amorphous In-Ga-Zn oxide (In:Ga:Zn = 1:4:1), In atom (bonded to 5 O; 2.66 Å from the defect) at interstitial H (charge +1; as a hydroxyl; nearest metals Ga at 2.4 Å, Ga at 2.5 Å, Ga at 2.6 Å, Ga at 2.6 Å and In at 2.7 Å)
functional: LAK on r²SCAN geometries
remark: such values missed their lab check, which had only other elements; a learned potential made the glass
¹¹⁵In C_Q: -226 MHz

amorphous InGaZnO4 generated with a cooling rate of 270 K/ps, In atom (bonded to 5 O; 3.97 Å from the defect) at interstitial H (charge -1; as H on metal; nearest metals Zn at 1.6 Å, In at 2.1 Å, Ga at 2.3 Å, Ga at 2.9 Å and Ga at 3.0 Å)
functional: r²SCAN
remark: such values missed their lab check, which had only other elements; a learned potential made the glass; usually not the lowest form at this charge
¹¹⁵In C_Q: 344 MHz
η_Q: 0.84

amorphous ternary oxide containing indium and zinc in a mole ratio of 5 to 1, In atom (bonded to 5 O at 2.07 to 2.28 Å), pristine, quenched model 2
functional: LAK on r²SCAN geometries
remark: such values missed their lab check, which had only other elements; a learned potential made the glass
¹¹⁵In C_Q: 87 MHz

a-In–Ga–Zn–O with cation ratio In:Ga:Zn = 4:1:1, In atom (bonded to 5 O at 2.08 to 2.25 Å), pristine, quenched model 2
functional: LAK on r²SCAN geometries
remark: such values missed their lab check, which had only other elements; a learned potential made the glass; the sign means little, as η is near 1
¹¹⁵In C_Q: -134 MHz

amorphous ternary oxide containing indium and zinc in a mole ratio of 1 to 1, In atom (bonded to 4 O at 2.07 to 2.11 Å), pristine, quenched model 2
functional: r²SCAN with semicore states
remark: such values missed their lab check, which had only other elements; a learned potential made the glass
¹¹⁵In C_Q: 265 MHz

a-In–Ga–Zn–O with cation ratio In:Ga:Zn = 10:1:1, In atom (bonded to 6 O at 2.05 to 2.28 Å), pristine, quenched model 2
functional: LAK on r²SCAN geometries
remark: such values missed their lab check, which had only other elements; a learned potential made the glass
¹¹⁵In C_Q: -321 MHz

amorphous ternary oxide containing indium and gallium in a mole ratio of 2 to 1, In atom (bonded to 5 O; 3.34 Å from the defect) at interstitial H (charge -1; as H on metal; nearest metals In at 1.9 Å, In at 1.9 Å, Ga at 2.5 Å, Ga at 2.6 Å and In at 3.2 Å)
functional: HSE06 on r²SCAN geometries
remark: such values missed their lab check, which had only other elements; a learned potential made the glass; usually not the lowest form at this charge; includes a lasting rearrangement of the glass
¹¹⁵In C_Q: 134 MHz

amorphous ternary oxide containing indium and zinc in a mole ratio of 1 to 5, In atom (bonded to 5 O at 2.09 to 2.26 Å), pristine, quenched model 2
functional: LAK on r²SCAN geometries
remark: such values missed their lab check, which had only other elements; a learned potential made the glass; the sign means little, as η is near 1
¹¹⁵In C_Q: 173 MHz